Computed values

At the PBE level, α-Fe (remark: doubtful) shows an aggregate Young's modulus Y (VRH) of 216.3 GPa, an elastic stiffness constant C12 of 146.0 GPa and an elastic stiffness constant C44 of 97.50 GPa. As measured, Fe (Im-3m) has a Young's modulus of 211.4 GPa (293 K, soft iron), a C12 of 140 GPa (α, 298 K) and a C44 of 112 GPa (bcc, extrapolated to 0 K).